DFT results

Crystal	Symmetry	Functional	Remark	Mean electron effective mass [m_e]
NaGaGeSe₄	I-4, tetragonal	PBEsol	-	0.30
CdPb₃S₂Se₂	Pmm2, orthorhombic	vdW-DF2	doubtful: the gap is so narrow that the bands may be inverted	0.26
VMnAl₂	F-43m, cubic	HLE17	doubtful: the gap is so narrow that the bands may be inverted	0.66
Cs₂RbIr₃S₆	Cm, monoclinic	PBEsol	doubtful	0.47